LDA predicts that triclinic Br4C4S3 [P-1, #2] (+0.75% biaxial strain in the (010) plane) (remark: doubtful) has a mh* (harmonic average over directions) of 3.590 mₑ.